DFT results

O(Hf)2 dangling-bond defect near the a-HfO2/ML-WSe2 interface, 1.2 Å into the amorphous HfO2 from interface 2, total charge 0, reaction: O-H + H′2 → O-H′ + HH′ | RPBE (remark: one path at one site in one model; an end point may not be fully relaxed; more than one step, with one saddle converged; not checked against measurements) | energy of the transition state relative to the neutral passivated site alone and H2 in the gas 1.73 eV
near-interface N dangling bond back-bonded to two Si for Si3N4 on polar Al0.25Ga0.75N faces, 2.4 Å into the amorphous Si3N4 from interface 2, the N face, (000-1), of Al0.25Ga0.75N against Si3N4, total charge 0, reaction: N-H + H′2 → N-H′ + HH′ | r²SCAN (remark: one path at one site in one model; an end point may not be fully relaxed; more than one step, with one saddle converged; not checked against measurements) | energy of the transition state relative to the neutral passivated site alone and H2 in the gas 1.52 eV
an O dangling bond (backed by three Hf) near the interface of amorphous HfO2 on monolayer MoS2, 1.4 Å into the amorphous HfO2 from interface 2, total charge 0, reaction: O-H + H′2 → O-H′ + HH′ | RPBE (remark: one path at one site in one model; more than one step, with one saddle converged; not checked against measurements) | energy of the transition state relative to the neutral passivated site alone and H2 in the gas 1.84 eV